Computed values

When a Ga atom (bonded to 4 O; 3.70 Å from the defect) at an O vacancy holding one H (charge +1; as H on metal; the missing O was bonded to 2 In, 1 Ga and 1 Zn; nearest metals In at 2.1 Å, In at 2.2 Å, Ga at 2.2 Å, Zn at 2.6 Å and Zn at 3.6 Å) in amorphous In-Ga-Zn oxide (In:Ga:Zn = 1:3:2) is calculated with HSE06 on r2SCAN geometries (remark: such values missed their lab check; a learned potential made the glass), the ⁷¹Ga quadrupolar coupling constant C_Q is 10.2 MHz. When a Ga atom (bonded to 5 O at 1.84 to 2.00 Å) in amorphous indium gallium zinc oxide with an atomic ratio of In:Ga:Zn = 1:4:1 (melt-quench model no. 2, without defects) is calculated with r2SCAN (remark: such values missed their lab check; a learned potential made the glass), the ⁷¹Ga quadrupolar coupling constant C_Q is 15.0 MHz and the asymmetry ηQ of the quadrupole coupling tensor is 0.84. When a Ga atom (bonded to 4 O; 2.61 Å from the defect) at interstitial H (charge -1; as a hydroxyl; nearest metals Ga at 2.5 Å, Ga at 2.6 Å, Ga at 2.6 Å, In at 2.7 Å and Ga at 3.4 Å) in amorphous indium gallium zinc oxide with an atomic ratio of In:Ga:Zn = 1:2:1 is calculated with LAK on r2SCAN geometries (remark: such values missed their lab check; a learned potential made the glass; metals trap two of the electrons, and in HSE06 such forms are almost never as stable as charge +1; includes a lasting rearrangement of the glass), the ⁷¹Ga quadrupolar coupling constant C_Q is 20.8 MHz. When a Ga atom (bonded to 4 O; 3.50 Å from the defect) at an O vacancy holding two H (charge +2; as one H on metal and a hydroxyl; the missing O was bonded to 2 In and 1 Ga; nearest metals Ga at 1.8 Å, In at 2.1 Å, In at 3.0 Å, Ga at 3.7 Å and Ga at 3.7 Å) in amorphous form of InGaZnO₄ is calculated with HSE06 on r2SCAN geometries (remark: such values missed their lab check; a learned potential made the glass), the ⁷¹Ga quadrupolar coupling constant C_Q is -11.1 MHz. We ran LAK on r2SCAN geometries on a Ga atom (bonded to 4 O at 1.80 to 1.88 Å) in amorphous form of Ga₂O₃ (melt-quench model no. 3, without defects) (remark: such values missed their lab check; a learned potential made the glass) and found that its ⁷¹Ga quadrupolar coupling constant C_Q is -19.0 MHz. When a Ga atom (bonded to 4 O; 3.76 Å from the defect) at an O vacancy holding one H (charge +1; as H on metal; the missing O was bonded to 2 In and 2 Zn; nearest metals In at 2.0 Å, Zn at 2.2 Å, In at 2.3 Å, Zn at 2.6 Å and In at 3.4 Å) in amorphous indium gallium zinc oxide with an atomic ratio of In:Ga:Zn = 4:2:3 is calculated with HSE06 on r2SCAN geometries (remark: such values missed their lab check; a learned potential made the glass), the ⁷¹Ga quadrupolar coupling constant C_Q is 17.8 MHz. When a Ga atom (bonded to 4 O; 3.55 Å from the defect) at an O vacancy (charge +2; the missing O was bonded to 3 Ga; nearest metals Ga at 2.1 Å, Ga at 2.6 Å, Ga at 2.7 Å, Ga at 3.1 Å and Ga at 3.4 Å) in In-Ga-O in the amorphous phase (In:Ga at. ratio 1:5) is calculated with LAK on r2SCAN geometries (remark: such values missed their lab check; a learned potential made the glass; includes a lasting rearrangement of the glass), the ⁷¹Ga quadrupolar coupling constant C_Q is -18.3 MHz. When a Ga atom (bonded to 5 O; to 4 O without the defect; 2.31 Å from the defect) at interstitial H (charge +1; as a hydroxyl; nearest metals Ga at 2.3 Å, Zn at 2.5 Å, Zn at 2.9 Å, In at 3.0 Å and In at 3.1 Å) in amorphous indium gallium zinc oxide with an atomic ratio of In:Ga:Zn = 2:2:1 is calculated with r2SCAN (remark: such values missed their lab check; a learned potential made the glass), the ⁷¹Ga quadrupolar coupling constant C_Q is -7.7 MHz and the asymmetry ηQ of the quadrupole coupling tensor is 0.15. When a Ga atom (bonded to 5 O; 2.29 Å from the defect) at interstitial H (charge +1; as a hydroxyl; nearest metals Ga at 2.3 Å, Zn at 2.4 Å, Ga at 2.5 Å, Ga at 2.9 Å and In at 3.3 Å) in amorphous In-Ga-Zn oxide (In:Ga:Zn = 2:1:2) is calculated with HSE06 on r2SCAN geometries (remark: such values missed their lab check; a learned potential made the glass; includes a lasting rearrangement of the glass), the ⁷¹Ga quadrupolar coupling constant C_Q is -10.5 MHz. We ran LAK on r2SCAN geometries on a Ga atom (bonded to 5 O; 3.94 Å from the defect) at an O vacancy holding one H (charge +1; as H on metal; the missing O was bonded to 2 In and 1 Ga; nearest metals Ga at 1.9 Å, In at 2.2 Å, In at 2.4 Å, Ga at 3.0 Å and Ga at 3.4 Å) in In-Ga-O in the amorphous phase (In:Ga at. ratio 1:2) (remark: such values missed their lab check; a learned potential made the glass; the sign means little, as η is near 1) and found that its ⁷¹Ga quadrupolar coupling constant C_Q is -17.9 MHz.